At the r2SCAN+U level, KNaMn2F6 (Cm) shows an energy above hull (E$_{hull}$) of 19 meV/atom and a density ρ of 3.44 g cm⁻³.

At the r2SCAN level, Cs$_{5}$F$_{6}$Tl (C2/m, monoclinic) shows an energy separation ΔE to the next valence band of 0.74 eV.

At the r2SCAN+rVV10 level, Br$_{2}$Pb$_{3}$Se$_{2}$ (C2/m, monoclinic) shows an energy above hull (E$_{hull}$) of 42 meV/atom, an atomization energy per atom of 3.32 eV/atom, a density ρ of 6.75 g cm⁻³ and a ΔE$_{f}$ with SOC of -0.693 eV/atom. Experimentally, Br2Pb3Se2 (cubic) has a density of 7.707 g/cm³ (X-ray density).

At the r2SCAN level, Ca$_{2}$O$_{6}$PdRu (C2/m, monoclinic) shows a formation energy from the elements of -1.9 eV/atom.

At the r2SCAN level, Fe$_{3}$MnNb$_{2}$ (R$\bar{3}$m, rhombohedral) (remark: metallic, and in good metals electrons carry most of the heat) shows a K/μ of 1.73, a longitudinal sound velocity of 5.89 km s⁻¹, a transverse sound velocity of 3.37 km s⁻¹, a mean sound velocity v$_{m}$ of 3.74 km s⁻¹, a characteristic Debye temperature Θ of 465 K and a minimal lattice thermal conductivity (k$_{min}$) of 1.2 W/(m·K).

At the r2SCAN level, F$_{5}$Fr$_{2}$Tl (P4/mmm, tetragonal) shows an energy separation ΔE to the next valence band of 0.33 eV.

At the r2SCAN+rVV10 shifted to the HSE06 gap level, NaBa2LaS4 (P2/m) shows a refractive index n (λ → ∞) of 2.19, an ε$_{inf}$ of 4.78, a n(589 nm) of 2.31, a Δn (long-wavelength limit) of 0.072, an optical anisotropy Δn (589 nm) of 0.090 and a lowest photon energy with direct absorption coefficient α$_{dir}$ ≥ 1 μm⁻¹ of 3.07 eV.

According to r2SCAN, Hf5Zn3 (P4/mmm) has a formation energy from the elements of -0.2 eV/atom.

At the HSE06 level, La2RhIrAs2O2 (P-4m2) shows a calculated bandgap of 0.0 eV.

At the r2SCAN level, ClF$_{2}$H$_{3}$K$_{6}$ (C2/m, monoclinic) shows an energy above hull (E$_{hull}$) of 31 meV/atom, an atomization energy per atom of 2.73 eV/atom and a density ρ of 1.88 g cm⁻³.

At the r2SCAN+rVV10 level, C$_{6}$H$_{2}$PO$_{2}$F$_{5}$ (P2$_{1}$, monoclinic) shows an electron effective mass m$_{n}$* (density of states) of 9.4 m_e, an effective density of states in the conduction band at room temperature of 7.2e+20 cm⁻³, a gap to the next-higher conduction band of 0.00 eV, an effective mass of a hole (m*$_{h}$) of 5.5 m_e, a hole DOS effective mass of 6.4 m_e and a N$_{v}$ at room temperature of 4.1e+20 cm⁻³.

According to r2SCAN, Ti4GaN2 (Cmcm) has an average interband dielectric loss factor ε″ over the 800–2500 nm band of 36.

According to r2SCAN+U+rVV10, Cu$_{2}$I$_{4}$Mn (P$\bar{4}$2m, tetragonal) has an average volume per atom of 31 A^3/atom.

According to r2SCAN, WCoSi (Pnma) has a B$_{0}$ of 274 GPa.

According to r2SCAN, AuPtSr$_{2}$ (P2$_{1}$/m, monoclinic) has a density of states at the Fermi level of 0.38 per eV per atom.

According to r2SCAN, Al$_{2}$NiTa$_{6}$ (P$\bar{6}$2m, hexagonal) has a nickel electric field gradient (V$_{zz}$) of -0.13 ×10²¹ V/m², an asymmetry parameter η of the Ni EFG tensor of 0.00, a magnitude of the Ni quadrupole coupling constant of 0.500 MHz, a highest Ni NQR frequency of 0.250 MHz, an aluminum electric field gradient (V$_{zz}$) of 2.17 ×10²¹ V/m² and an asymmetry parameter η of the Al EFG tensor of 0.00.